Calculated properties

With rev-vdW-DF2, we obtain for the reaction Cu(hfac)(vtms)* → Cu(CF3C(O)CC(CF3)O)(vtms)* + H* on Al-terminated θ-CuAl2(001) precovered with 1.6 CH3CH(CH2)CH3 per nm² (1.83 nm² cell, hfac: hexafluoroacetylacetonate, vtms: vinyltrimethylsilane, SiC5H12) (remark: this method missed its lab check on clean surfaces' barriers; the layer has a lower arrangement that the search missed) an Ea from the adsorbed reactant of 2.41 eV and a transition-state level on the energy profile, with the gas-phase reactant as zero of -1.19 eV.
With r2SCAN meta-GGA, we obtain for a Ga atom (bonded to 4 O; 3.22 Å from the defect) at an O vacancy (charge +2; the missing O was bonded to 3 Ga; nearest metals Ga at 2.2 Å, Ga at 2.6 Å, Ga at 2.9 Å, Ga at 3.1 Å and Ga at 3.1 Å) in In-Ga-O in the amorphous phase (In:Ga at. ratio 1:5) (remark: such values missed their lab check; a learned potential made the glass) a gallium-71 quadrupolar coupling C_Q of 15.6 MHz and a ηQ of 0.51.
Calculations on Al_1 on Ir(100) with transition-state theory on RPBE with r2SCAN+rVV10's prefactor (remark: the same calculation in r2SCAN+rVV10 missed its lab check on barriers; the prefactor is assumed, and may be tenfold off) yield a kex per path, adatom ↔ surface atom (T = 25 °C) of 6.4e-10 s⁻¹, a kex per path, adatom ↔ surface atom (T = 100 °C) of 1.8e-05 s⁻¹, a kex per path, adatom ↔ surface atom (T = 250 °C) of 2.1 s⁻¹ and a kex per path, adatom ↔ surface atom (T = 400 °C) of 1400 s⁻¹.
Calculations on O interstitial defect in amorphous In₂O₃ (site hosting a peroxo group at defect charge 0, one O bound to two In (2.15, 2.40 Å) and the other to three In (2.20, 2.23, 2.26 Å)) with r2SCAN meta-GGA (remark: a learned potential made the glass; not checked against measurements, and a related check on crystals missed; one site in one model) yield a (0/2−) level relative to the valence band maximum of 0.33 eV.